Simulation summary

PET-MAD-S 1.6 (machine-learned potential) gives AsCdSbSi in I2₁2₁2₁ a formation energy from the elements of -0.07 eV atom⁻¹.

DFT-HSE06 gives Ir₂Te in P6₃/mmc a formation energy from the elements of 0.26 eV atom⁻¹.

DFT-r2SCAN predicts that MoZrW2C4 in P2/m has a formation energy from the elements of -0.17 eV atom⁻¹.

DFT-HSE06 gives Ge₃Li₄Sr in P4/mmm a formation energy from the elements of -0.28 eV atom⁻¹.

OFR2 predicts that PSi in C2/m (remark: doubtful: it includes the strain energy of another functional's geometry) has a formation energy from the elements of -0.15 eV atom⁻¹. In experiments on PSi (Cmc21), the formation enthalpy is -62 kJ/mol (298 K, relative to white phosphorus).

LAK predicts that SrAuCuGe2 in I-4m2 (remark: doubtful: it includes the strain energy of another functional's geometry) has a formation energy from the elements of -0.37 eV atom⁻¹.

DFT-PBEsol predicts that CuNiO2 in R-3m has a formation energy from the elements of -0.76 eV atom⁻¹.

DFT-r2SCAN gives Ca₂Cl₆Pb in P-31c (remark: doubtful: it includes the strain energy of another functional's geometry) a formation energy from the elements of -2.24 eV atom⁻¹.

DFT-r2SCAN predicts that In₂SnTe in Pmn2₁ has a formation energy from the elements of -0.21 eV atom⁻¹.

SCAN+rVV10 predicts that SnSTe in P3m1 has a formation energy from the elements of -0.18 eV atom⁻¹.

r2SCAN+rVV10 gives CCoGaMo in P-6m2 a formation energy from the elements of -0.04 eV atom⁻¹.

DFT (LDA) predicts that Cd₃S₃SeZn in R3m (remark: doubtful: it includes the strain energy of another functional's geometry) has a formation energy from the elements of -0.60 eV atom⁻¹.

DFT-r2SCAN gives Au6Pd2Sn3Sb in Pmm2 (remark: doubtful: it includes the strain energy of another functional's geometry) a formation energy from the elements of 0.10 eV atom⁻¹.

PET-MAD-S 1.6 (machine-learned potential) predicts that In₄NPSb₂ in P3m1 has a formation energy from the elements of 0.01 eV atom⁻¹.

RPA@r2SCAN gives Mg₂O₄Pd in Cmmm a formation energy from the elements of -1.96 eV atom⁻¹.

DFT-r2SCAN predicts that AlLi₇ in P-1 has a formation energy from the elements of -0.05 eV atom⁻¹.

optPBE-vdW gives Al₂B₂BiInSb₄ in Imm2 (remark: doubtful: it includes the strain energy of another functional's geometry) a formation energy from the elements of 0.23 eV atom⁻¹.

PET-OMat-S (machine-learned potential) gives Co₄Ni₃Pd₃ in P3m1 a formation energy from the elements of 0.07 eV atom⁻¹.

SOGGA11 predicts that Ag₄Cu₄Ru in I4/mmm (remark: doubtful: it includes the strain energy of another functional's geometry) has a formation energy from the elements of 0.31 eV atom⁻¹.

rev-vdW-DF2 predicts that CuGaN₂Se₆ in P-31c has a formation energy from the elements of 0.28 eV atom⁻¹.

PET-OMat-S (machine-learned potential) gives AlMo₄Ti₅ in P4/mmm a formation energy from the elements of -0.14 eV atom⁻¹.

DFT-PBEsol predicts that Al₅Ni₄Ta in P4/mmm has a formation energy from the elements of -0.60 eV atom⁻¹.

DFT (LDA) gives Au2GeTe3 in Imm2 a formation energy from the elements of 0.18 eV atom⁻¹.

DFT-PBEsol predicts that GeNO₂Y in Imma has a formation energy from the elements of -1.94 eV atom⁻¹.